Computed values

Pt(111)/w-AlN(0001)/Pt(111) capacitor in short circuit, 8 cation planes thick, fcc Pt strained to fit the film, single domain, with 1/3 O added for each outermost cation at its top interface, polarized away from the top interface by r2SCAN+rVV10 (remark: not checked against measurements; an electrode reconstructed; an interface reacted) => fraction of the bulk out-of-plane polarization retained at the center of the film 100 %
ferroelectric o-phase (Pca21) ZrO₂ (111) layer between two grounded Ru (0001) contacts, 6 cation planes thick, hcp Ru strained to fit the film, abrupt single-domain model, polarization counted from cubic fluorite, with 1/2 H added for each outermost cation at its top interface, polarized toward the top interface by r2SCAN+rVV10 (remark: not checked against measurements) => fraction of the bulk out-of-plane polarization retained at the center of the film 109 %
zero-bias junction of w-Zn₀.₆₇Mg₀.₃₃O(0001) with Al-terminated RhAl(001) on both sides, 8 cation planes thick, ordered alloy with zigzag chains of the rarer cation, CsCl-type RhAl strained to fit the film, single domain by r2SCAN+rVV10 (remark: not checked against measurements; the electrode is strained by up to 5.8%; an interface reacted; a band edge is near the Fermi level in r2SCAN+rVV10, so carriers may spill into the film) => fraction of the bulk out-of-plane polarization retained at the center of the film 102 %
zero-bias junction of w-ZnO(0001) with N-terminated HfN(111) on both sides, 8 cation planes thick, rock-salt HfN strained to fit the film, abrupt single-domain model by r2SCAN+rVV10 (remark: not checked against measurements; an electrode reconstructed; carriers spilled into the film in r2SCAN+rVV10, so barriers and fields reflect a pinned band edge, not the interface) => fraction of the bulk out-of-plane polarization retained at the center of the film 103 %
Mo(110)/w-Al₀.₆₇Sc₀.₃₃N(0001)/Mo(110) capacitor in short circuit, 8 cation planes thick, ordered alloy with zigzag chains of the rarer cation, bcc Mo strained to fit the film, abrupt single-domain model, with W in place of the metal of the electrode's first plane at its top interface, polarized toward the top interface by r2SCAN+rVV10 (remark: not checked against measurements) => fraction of the bulk out-of-plane polarization retained at the center of the film 103 %
shorted Hf₀.₅Zr₀.₅O₂-based FeCAP (Pca21 phase, (111) orientation) with Ir(111) electrodes, 6 cation planes thick, ordered alloy, fcc Ir strained to fit the film, abrupt single-domain model, polarization counted from cubic fluorite, with 1/2 O removed for each outermost cation at its top interface, polarized toward the top interface by r2SCAN+rVV10 (remark: not checked against measurements) => fraction of the bulk out-of-plane polarization retained at the center of the film 98 %